Computed values

Within r2SCAN+rVV10//rev-vdW-DF2, (CH3)3CNH2 adsorbed on Ir(111) precovered with 7.8 CO per nm² (1.03 nm² cell) (remark: the same calculation in rev-vdW-DF2 missed its lab check on clean surfaces; the layer rearranges into a higher form than its reference, and a lower one may exist) is found to have an E_ad (negative = bound) of -1.17 eV and a coverage-induced change in adsorption energy from the clean surface (positive if weaker) of 0.66 eV.
Ti(CH3)Cl3 on Al-precovered (17.1 nm⁻²), Al-terminated Al3Ti(110) (1.4 nm² cell) was studied in r2SCAN+rVV10//rev-vdW-DF2 (remark: the same calculation in rev-vdW-DF2 missed its lab check on clean surfaces), where its E_ad (negative = bound) equals -0.43 eV.